* t-Hf$_{0.5}$Zr$_{0.5}$O$_{2}$ (112) slab in vacuum (P42/nmc, 8 cation layers), (hkl) in the 3.6 × 3.6 × 5.2 Å cell setting, Hf/Zr ordered in alternate planes, in-plane ε$_{xx}$ = ε$_{yy}$ = +3%, no adsorbates: r2SCAN+rVV10 (remark: not checked against measurements; it may have no barrier to the lower form; only metastable) magnitude of the cation off-centring relative to the anions, parallel to the surface, at the centre of the film 0.038 Å, magnitude of the out-of-plane cation off-centering relative to the anions at the slab center 0.000 Å
* a stack of WSe2, MoSe2 and WSe2 (bottom to top) in AbA CaC AcA stacking, sites lettered from the bottom, anions in capitals, strained to a common lattice: r2SCAN+rVV10 (remark: not checked against measurements) VBM at Γ relative to the vacuum level above -5.187 eV, VBM weight on layer 1 from the bottom 31 %, VBM weight on layer 2 from the bottom 50 %, VBM weight on layer 3 from the bottom 19 %, E$_{CBM}$(K) − E$_{vac}$ (top side) -3.970 eV, projected weight of the lowest-energy conduction band state on layer 1 from the bottom 0.00 %
* Pb2ZrTiO6 [R3m], W on Pb's site, on the 3a site with 9 O neighbours at a mean 2.77 Å, with the pure elements as reservoirs: r2SCAN with HSE06 band edges (remark: not checked against measurements) ΔH$_{f}$ (E$_{F}$ = E$_{VBM}$ + E$_{g}$/2) -0.17 eV, equilibrium charge state for a mid-gap Fermi level 4 e
* amorphous InGaZnO$_{4}$ with a low mass density of 5.24 g cm⁻³, Ga atom (neighbours O at 1.85, 1.92, 1.99 and 2.00 Å; H at 1.65 Å; nearest metal In at 3.08 Å; 1.65 Å from the defect) at interstitial H (charge -1; as H on metal; nearest metals Ga at 1.6 Å, In at 2.0 Å, Ga at 2.9 Å, Ga at 3.1 Å and Ga at 3.1 Å): HSE06 on r2SCAN geometries (remark: such values missed their lab check; a learned potential made the glass; usually not the lowest form at this charge) ⁷¹Ga quadrupole coupling C_Q (eQV_zz/h) -7.7 MHz, quadrupolar asymmetry parameter η$_{Q}$ 0.79
* gaseous B(vinyl), name: vinylboron: ωB97M-V//ωB97X-D3(BJ) (remark: not checked against measurements) VIE 8.65 eV, adiabatic ionization energy 8.54 eV, EA_vert 0.24 eV, adiabatic electron affinity EA_ad 0.61 eV, anion vertical detachment energy 0.79 eV
* free pair of neutral potassium and krypton atoms, zero of energy at infinitely separated atoms, lowest electronic state obtained: scalar-relativistic CCSD(T) (remark: not checked against measurements) two-body interaction energy at 2.6 Å separation 0.774 eV, two-body interaction energy at 2.8 Å separation 0.403 eV, two-body interaction energy at 3 Å separation 0.219 eV, two-body interaction energy at 3.25 Å separation 0.113 eV, two-body interaction energy at 3.5 Å separation 0.064 eV
* non-crystalline TiO$_{2}$, one Ne atom, most stable location in one simulation box, center-to-nearest-atom distance in undisturbed glass: 2.27 Å, shortest contact: Ne···O 2.43 Å: rev-vdW-DF2 on r2SCAN+rVV10 geometries (remark: not checked against measurements; a learned potential made the glass) solution energy (relative to the free gas, negative if bound) 0.40 eV
* hexagonal Ru [P6$_{3}$/mmc], randomly distributed C interstitials, defect-to-lattice-site ratio 12.0:100: DFT-PBEsol g(E$_{F}$), electronic density of states per atom at the Fermi level 0.88 states/(eV atom)
* SiO2 on Si3N4 (model 2), N atom (bonded to 3 Si at 1.73 to 1.77 Å; 3.2 Å from the defect's centre; 5.2 Å into the amorphous Si3N4 from the interface) at a Si dangling bond (backed by three N) (charge -1; 5.4 Å into the amorphous Si3N4 from the interface) in a stack: DFT-HSE06 (remark: one small model of the interface; the defect has rebonded away from its first site) IAO partial charge on N in the ground state -1.11 e
* normal Ga-O bond near the interface of a-Al$_{2}$O$_{3}$ on a-InGa$_{3}$Zn$_{2}$O$_{8}$, 0.9 Å into the amorphous InGa3Zn2O8 from interface 2, total charge 0, reaction: Ga-O + H2O → Ga-OH + H-O: RPBE (remark: one path at one site in one model; the reactants have a lower arrangement; not checked against measurements) initial-state energy, E$_{IS}$, with the lone neutral site and H$_{2}$O in the gas phase as the energy zero 1.67 eV
* Ta [Im-3m], (001) top surface, current in that plane and perpendicular to [100], single crystal with fully diffuse surfaces: r2SCAN + a Boltzmann size-effect model resistivity at 295 K for a film thickness of 5 nm 18.6 μΩ·cm, resistivity at 295 K for a film thickness of 10 nm 16.1 μΩ·cm, resistivity at 295 K for a film thickness of 20 nm 15.0 μΩ·cm
* TiO$_{2}$:Ge (rutile, 1 Ge_Ti in 16 f.u.), stress-free, space group Fmmm: DD-PBE0 on r2SCAN+rVV10 geometries (remark: not checked against measurements) calculated band-gap energy 2.97 eV
* amorphous Ta2O5 with 4.7 OH per nm², reaction O-H* + Ru(C6H6)(chd) → O-Ru(C6H6)(chd·H)* (Ru(C6H6)(chd) = (benzene)(1,3-cyclohexadiene)ruthenium), 1.27 nm² cell, gas at 10 Pa: transition-state theory on HSE06-D3(BJ)//r2SCAN+rVV10 (remark: r2SCAN+rVV10 missed its lab check on sticking probabilities; a lower path may exist; one patch of a glass that a learned potential made; the path runs on past a lower product; the product can fall back, so it assumes a further step that takes 1 s; the slab has a lower form) base-10 logarithm of the per-site net rate in s⁻¹ at 150 °C, assuming no competing reactions -8.2, base-10 logarithm of the per-site net rate in s⁻¹ at 250 °C, assuming no competing reactions -7.6, base-10 logarithm of the per-site net rate in s⁻¹ at 350 °C, assuming no competing reactions -8.8, base-10 logarithm of the per-site net rate in s⁻¹ at 450 °C, assuming no competing reactions -9.6
* gas-phase reaction ZnCl(NEtMe) → ZnCl + NEtMe: ωB97M-V//PBE0-D3(BJ) in PySCF (remark: not checked against measurements) bond dissociation enthalpy, ΔH_298 277.0 kJ mol⁻¹
* splitting of adsorbed CO into C and O adatoms on Ni/Si-terminated NiSi(111): harmonic transition-state theory on r2SCAN+rVV10//rev-vdW-DF2 (remark: the same calculation in rev-vdW-DF2 missed its lab check on barriers) base-10 logarithm of the forward reaction rate constant in s⁻¹ at 200 °C 3.2, base-10 logarithm of the forward reaction rate constant in s⁻¹ at 300 °C 4.7, base-10 logarithm of the forward reaction rate constant in s⁻¹ at 400 °C 5.8, common logarithm of the reaction probability per molecule striking the surface from the gas at 300 °C -2.3
* beta-Si3N4 [P63/m], Ti on Si's site next to interstitial H, charge -2, spin 1/2, about Cs symmetry, nucleus: Si with 4 N at 1.67 to 1.82 Å and 1 H at 1.75 Å, 2.84 Å from the atom with the most spin, mean of 2 alike: r2SCAN on HSE06 geometries atomic spin population (Voronoi partitioning) 0.005 electrons